First-principles data

tetragonal Sn3InAu4Sr2 (P-4m2) was studied in r2SCAN meta-GGA, where its per-atom electron population of the occupied Sn(5s) states equals 1.6, its barycentre of the filled part of the Sn 5s band referenced to the Fermi energy equals -7.51 eV, its per-atom electron population of the occupied Sn(5p) states equals 3.2 and its barycentre of the filled part of the Sn 5p band referenced to the Fermi energy equals -2.98 eV.
Np-237 Mossbauer data on monoclinic Np8CrS17 (C2/m) was studied in r2SCAN meta-GGA, where its mean isomer shift δ with respect to NpAl2 equals 4 mm/s.
cubic Ti3ZrN (Pm-3m) was studied in r2SCAN meta-GGA, where its elastic modulus c11 equals 218 GPa, its elastic modulus c12 equals 121 GPa and its elastic modulus c44 equals 88.0 GPa.
Within r2SCAN meta-GGA, TaMo3 (P21/m) is found to have a CIELAB lightness of 81, a CIE a* of 1, a colour coordinate b* of -1 and a colour coordinate C* (CIELAB) of 1.
Within r2SCAN meta-GGA, orthorhombic Rh5TaHf2 (Pbam) is found to have a ⟨q_Bader⟩(Hf) of 1.75 e, a ⟨q_Bader⟩(Ta) of 1.47 e and a ⟨q_Bader⟩(Rh) of -0.99 e.
monoclinic AlZn2AsO6 (C2/c) was studied in r2SCAN meta-GGA, where its per-atom electron population of the occupied As(4p) states equals 1.2, its centre of gravity of the occupied As 4p states with respect to the top of the valence band equals -5.54 eV, its per-atom electron population of the occupied O(2p) states equals 5.2 and its centre of gravity of the occupied O 2p states with respect to the top of the valence band equals -2.86 eV.
tetragonal W3La4N10 (I4/mmm) was studied in r2SCAN meta-GGA, where its NN W–N separation equals 2.00 Å and its NN La–N separation equals 2.49 Å.
Within r2SCAN meta-GGA, tetragonal Pd5Ni3 (P4/mmm) is found to have a cell volume per atom of 13.5 Å^3/atom.
Within r2SCAN+rVV10, Cs2Ag2Cl5 (P4/mmm) is found to have a mean Cs Bader volume of 37.1 Å3, a mean Ag Bader volume of 19.9 Å3 and a mean Cl Bader volume of 29.8 Å3.
Within r2SCAN meta-GGA, marcasite-type FeSe2 (Pnnm) is found to have a DOS effective mass m_d* of the conduction band of 3.2 mₑ, an effective density of states for electrons at T = 300 K of 1.4e+20 cm^-3, a splitting between the lowest and second-lowest conduction bands of 0.00 eV, an effective hole mass of 0.86 mₑ, a density-of-states mass m_d* for holes of 1.3 mₑ and an effective density of states in the valence band at 300 K of 3.8e+19 cm^-3.
FeRhPt3 (Cmcm) was studied in r2SCAN meta-GGA, where its local magnetic moment on Fe equals 3.49 μB and its local magnetic moment on Rh equals 0.93 μB.
Within r2SCAN meta-GGA, Ru2InSi (P4/mmm) is found to have a Ru 4d contribution to N(E_F) in states per eV per Ru atom of 0.91, an In 5s contribution to N(E_F) in states per eV per In atom of 0.010, an In 5p contribution to N(E_F) in states per eV per In atom of 0.12 and a Si 3p contribution to N(E_F) in states per eV per Si atom of 0.090.